crystal; symmetry; method; B_0 [GPa]
lithium tin lead chloride Li2Sn3PbCl10; #1; MACE-MPA-0 (machine-learned potential); 9
ScTa5Nb3 intermetallic; #44; PET-OMAD-S (machine-learned potential); 137
S4Se4Sn3Ta; #6; rVV10; 34
Hf6AuAs2; P-62m; DFT-PBEsol; 146
Ba2H2S; #164; PET-OMAD-S (machine-learned potential); 36
Mg2Zr2Ti intermetallic; #139; EAM (force field); 82
hafnium zirconium silicide Hf3ZrSi8; #8; PET-OMAD-S (machine-learned potential); 131
Ag4ZnIn2 intermetallic; #12; DFT-PBEsol; 87
Zr3Ni intermetallic; #63; DFT-PBEsol; 113
copper manganese sulfide CuMn2S4; #227; DFT-PBEsol; 114
Cd4SSeTe2; #82; Stillinger-Weber (force field); 49
Ta5VRhNi; Pmm2; DFT (r2SCAN); 223
CdHg3S2SeTe; #38; DFT (r2SCAN); 51
Nb2W4Mo3; P-3m1; PET-OMAD-S (machine-learned potential); 251
scandium tantalum niobium oxide Sc2TaNbO8; #3; DFT-PBEsol; 179
PdCu2Sn2 intermetallic; #187; DFT-PBEsol; 111